PdCoGaAl (P4mm), at 8 GPa / GGA-PBEsol / relative volume change -3.957 %
MgScSe2I (I-4m2, tetragonal), external pressure of 1.5 GPa / r2SCAN meta-GGA / relative volume change -3.288 %
ZnSn3O4 (zinc tin oxide) (P4mm, tetragonal), external pressure of 6 GPa / r2SCAN+rVV10 / relative volume change -12.67 %
GeC4Si3 (P3m1, trigonal), external pressure of 20 GPa / GGA-PBE / relative volume change -8.383 %